| Crystal | Symmetry | Case | Method | Remark | Result |
|---|---|---|---|---|---|
| amorphous InGaZnO4 of low density (5.53 g/cm³) | - | O atom (bonded to 3 In and 1 Zn; 3.05 Å from the defect) at an O vacancy holding one H (charge +1; as H on metal; the missing O was bonded to 3 In and 1 Ga; nearest metals Ga at 1.9 Å, In at 2.3 Å, In at 2.4 Å, In at 2.5 Å and In at 3.0 Å) | r2SCAN | such values missed their lab check; a learned potential made the glass | ¹⁷O NMR quadrupolar coupling parameter C_Q -1.14 MHz; quadrupolar asymmetry parameter η_Q 0.67 |
| methyl-terminated amorphous SiO2 with residual OH (2.8 Si-CH3 and 1.4 OH per nm²), a model of SiOCH | - | reaction Si(nBu)(OH)3 → C4H11O3Si* + H* (by O-H scission, opening one of the surface's Si-O bonds; Si(nBu)(OH)3 = butyltrihydroxysilane), 1.45 nm² supercell | HSE06-D3(BJ)//r2SCAN+rVV10 | not checked against measurements; one patch of a glass that a learned potential made; the slab may have a lower form | reaction energy with the products still adsorbed, referenced to the separated reactants -1.59 eV |
| MoO2Cl2 adsorbed on Cl-terminated Si(100)-(2×1) with one Cl per dimer atom | - | 0.85 intact molecules per nm² | RPBE-D3//r2SCAN+rVV10 | not checked against measurements; at best metastable, as a reacted form is lower in r2SCAN+rVV10 | E_slab+ads − E_slab − E_ads,free -0.30 eV |
| Ru | P6_3/mmc, no. 194 | (0001) cleavage with Al replacing Ru atoms at the fracture plane, aluminum sheet concentration 3.95/nm², equivalent to 1 in every 4 primitive planar cells, neutral supercell, split at an interlayer distance of 2.13 Å | r2SCAN | this method missed its lab check | change in relaxed cleavage energy per aluminum atom (energy of segregation from the crystal to the cleaved surface, negative means embrittlement) -0.86 eV; relative change in relaxed cleavage energy compared with the pristine crystal -9.5 % |
| non-crystalline HfO2 with 6.7 surface OH groups per square nanometer | - | reaction [C6H13S]* + HfCp(NMe2)3 → NMe2* + [C6H13S]Hf(C5H5)(NMe2)2 (HfCp(NMe2)3 = (cyclopentadienyl)tris(dimethylamido)hafnium) at a full inhibitor layer of hexanethiol (bound by HexSH + OH* → C6H13S* + H2O; 4.2 per nm²), less one molecule per cell,, 1.19 nm² supercell | optB88-vdW//r2SCAN+rVV10 | not checked against measurements; from a constrained structure, not a true saddle; one patch of a glass that a learned potential made | TS energy relative to separated reactants 0.48 eV; transition-state energy relative to the adsorbed state 1.73 eV |
| Rh | Fm-3m, no. 225 | non-close-packed step running along [11-2] on the (111) surface, one atomic layer in height, derived from (132) without reconstruction, steps separated by terraces of width 5.3 Å | LDA on rescaled PBEsol geometries | such dipoles came out smaller than the few measured ones | step-induced dipole moment μ per edge repeat (μ > 0 lowers the work function) 0.329 D |